Formula & Symmetry & Case & Theory & Remark & Result \\
\hline
4H-SiC & P63mc & O on C's site next to O on C's site, 4H polytype, charge -1, spin 1/2, on the hexagonal site of C and the hexagonal site of C, about C1 symmetry, nucleus: C with 4 Si at 1.86 to 1.94 Å, 4.68 Å from the atom with the most spin & r2SCAN on HSE06 geometries & in a test radical the isotropic part was over 25% off the all-electron value & isotropic ¹³C hyperfine coupling a 32.2 MHz; axial ¹³C hyperfine coupling b (A∥ = a + 2b) 2.10 MHz \\
diamond (C) & - & point defect Mg_C, charge +1, spin 3/2, about Td symmetry, nucleus: C with 3 C at 1.49 Å and 1 Mg at 1.87 Å, with the most spin, mean of 4 alike & DD-PBE0 on HSE06 geometries & - & isotropic ¹³C hyperfine coupling a 18.1 MHz; axial ¹³C hyperfine coupling b (A∥ = a + 2b) 18.2 MHz; net spin on the atom (in its Voronoi cell) 0.438 electrons \\
α-quartz SiO2 & P3221 & C on Si's site, charge +1, spin 1/2, about C1 symmetry, nucleus: C with 3 O at 1.27 to 1.28 Å, part of the defect, 2.48 Å from the atom with the most spin & DD-PBE0 on HSE06 geometries & - & isotropic ¹³C hyperfine coupling a 0.14 MHz; axial ¹³C hyperfine coupling b (A∥ = a + 2b) 1.09 MHz; net spin on the atom (in its Voronoi cell) -0.001 electrons \\
Si & - & point defect C_i, charge -1, spin 1/2, about Cs symmetry, nucleus: C with 3 Si at 1.76 to 1.81 Å, part of the defect, 1.76 Å from the atom with the most spin & DD-PBE0 on HSE06 geometries & rough, as it's sensitive to the k-mesh & isotropic ¹³C hyperfine coupling a 4.35 MHz; axial ¹³C hyperfine coupling b (A∥ = a + 2b) 1.69 MHz \\
β-Ga2O3 & C2/m & C on O's site, charge +1, spin 1/2, on the O site with 3 Ga at a mean 1.87 Å, about Cs symmetry, nucleus: C with 1 O at 1.45 Å and 3 Ga at 1.97 to 2.27 Å, part of the defect and with the most spin & r2SCAN on HSE06 geometries & this charge is never the stable one; in a test radical the isotropic part was over 25% off the all-electron value & isotropic ¹³C hyperfine coupling a 147 MHz; axial ¹³C hyperfine coupling b (A∥ = a + 2b) 61.9 MHz \\